Simulation summary

| Formula | Case | Theory | Remark | Result |
|---|---|---|---|---|
| amorphous InGaZnO4 of low density (4.75 g/cm³) | Zn atom (bonded to 4 O; 3.16 Å from the defect) at an O vacancy holding one H (charge +1; as H on metal; the missing O was bonded to 2 Ga and 1 Zn; nearest metals Zn at 2.0 Å, Ga at 2.5 Å, Ga at 3.3 Å, In at 3.6 Å and In at 3.7 Å) | HSE06 on r2SCAN geometries | such values missed their lab check; a learned potential made the glass; includes a lasting rearrangement of the glass; the sign means little, as η is near 1 | quadrupole coupling C_Q of ⁶⁷Zn -16.0 MHz |
| amorphous indium gallium zinc oxide with an atomic ratio of In:Ga:Zn = 1:1:4 | Zn atom (bonded to 4 O and 1 H; to 5 O without the defect; 1.78 Å from the defect) at interstitial H (charge -1; as H on metal; nearest metals Zn at 1.6 Å, Zn at 1.8 Å, In at 2.9 Å, Zn at 3.0 Å and In at 3.3 Å) | r²SCAN | such values missed their lab check; a learned potential made the glass; usually not the lowest form at this charge; the sign means little, as η is near 1 | quadrupole coupling C_Q of ⁶⁷Zn -16.8 MHz; field-gradient asymmetry η 0.90 |